r2SCAN on HSE06 geometries run on 4H-silicon carbide, complex formed by Mg on the Si site and P on the C site (Mg_{Si}–P_{C}), 4H polytype, charge +2, spin 3/2, on the quasi-cubic site of C and the quasi-cubic site of Si, about C3v symmetry, nucleus: Si with 4 C at 1.85 to 1.88 Å, 1.85 Å from the atom with the most spin, mean of 6 alike (remark: the isotropic part lacks core polarization) finished: isotropic hyperfine interaction with the ²⁹Si nucleus = 9.61 MHz, ²⁹Si anisotropic HFCC A_aniso (A∥ = A_iso + 2A_aniso) = -0.23 MHz
DD-PBE0 on HSE06 geometries run on diamond cubic silicon, substitutional Be (Be_{Si}), charge -1, spin 1/2, about Cs symmetry, nucleus: Si with 4 Si at 2.36 to 2.37 Å, 2.36 Å from the atom with the most spin, mean of 2 alike (remark: probably depends on the cell's size; the isotropic part lacks core polarization) finished: isotropic hyperfine interaction with the ²⁹Si nucleus = -0.61 MHz, ²⁹Si anisotropic HFCC A_aniso (A∥ = A_iso + 2A_aniso) = -2.57 MHz